First-principles data

At the DFT (r2SCAN) level, La4Ni3Ge8 [Pmm2] shows a DOS(EF) of 0.41 per eV per atom.
According to r2SCAN+rVV10, La5Ge2P2 [Cmce] has a DOS(EF) of 0.80 per eV per atom.
At the DFT (r2SCAN) level, Ti2MoGa [P4/mmm] shows a DOS(EF) of 0.58 per eV per atom.
At the DFT (r2SCAN) level, Rh3Zn2 [P4/mmm] shows a DOS(EF) of 0.63 per eV per atom.
At the r2SCAN+rVV10 level, La6SbAs2Te3 [C2/m] shows a DOS(EF) of 0.42 per eV per atom.
According to DFT (r2SCAN), ScCoPtGa [F-43m] has a DOS(EF) of 0.26 per eV per atom.
At the DFT (r2SCAN) level, Ti3RuIr2 [P4/mmm] shows a DOS(EF) of 0.66 per eV per atom.
According to r2SCAN+U, SrCr3(BO3)4 [R32] has a DOS(EF) of 0.29 per eV per atom.
According to DFT (r2SCAN), LaHfFe10 [Pmmm] has a DOS(EF) of 0.65 per eV per atom.
According to DFT (r2SCAN), ScMn2GeC [Cmcm] has a DOS(EF) of 0.36 per eV per atom.
According to DFT (r2SCAN), Y2CoZn [P21/m] has a DOS(EF) of 0.72 per eV per atom.
At the DFT (r2SCAN) level, Hf3NbRu2 [P4/mmm] shows a DOS(EF) of 0.63 per eV per atom.
According to DFT (r2SCAN), SrAgP [P-6m2] has a DOS(EF) of 0.099 per eV per atom.
According to DFT (r2SCAN), YNiSiN [P4/nmm] has a DOS(EF) of 0.40 per eV per atom.
According to DFT (r2SCAN), TiAuAl [P63/mmc] has a DOS(EF) of 0.57 per eV per atom.
At the DFT (r2SCAN) level, Y6MgAg5 [Immm] shows a DOS(EF) of 0.61 per eV per atom.
At the r2SCAN+rVV10 level, Ba2MnPuSe5 [Cmc21] shows a DOS(EF) of 0.19 per eV per atom.
At the DFT (r2SCAN) level, LaNi2Al [P63/mmc] shows a DOS(EF) of 0.71 per eV per atom.
According to DFT (r2SCAN), Mg3PtZn [Pmmn] has a DOS(EF) of 0.39 per eV per atom.
At the r2SCAN+rVV10 level, La4RhPS2 [P2/m] shows a DOS(EF) of 0.76 per eV per atom.
According to DFT (r2SCAN), RuIr2Ga3 [Cmmm] has a DOS(EF) of 0.19 per eV per atom.
According to DFT (r2SCAN), CoNiPd6 [P4/mmm] has a DOS(EF) of 1.14 per eV per atom.
According to DFT (r2SCAN), ZrNiSb [Pnma] has a DOS(EF) of 0.48 per eV per atom.
According to DFT (r2SCAN), MnPd6Sn [P4/mmm] has a DOS(EF) of 0.63 per eV per atom.
At the DFT (r2SCAN) level, Zr2MnPt [P4/mmm] shows a DOS(EF) of 0.74 per eV per atom.
At the DFT (r2SCAN) level, La2NiRh [Fm-3m] shows a DOS(EF) of 0.54 per eV per atom.
At the DFT (r2SCAN) level, La3Ni4Cu2 [C2/m] shows a DOS(EF) of 0.75 per eV per atom.
At the DFT (r2SCAN) level, Y5ScRh6 [Cmmm] shows a DOS(EF) of 0.40 per eV per atom.
At the DFT (r2SCAN) level, Fe2Pt5 [C2/c] shows a DOS(EF) of 0.68 per eV per atom.
According to DFT (r2SCAN), Zr5InSb3 [P63/mcm] has a DOS(EF) of 0.39 per eV per atom.
At the DFT (r2SCAN) level, V2Cu3Ga8 [I-43d] shows a DOS(EF) of 0.22 per eV per atom.
At the r2SCAN+rVV10 level, Ba8Pd2As [P-1] shows a DOS(EF) of 0.56 per eV per atom.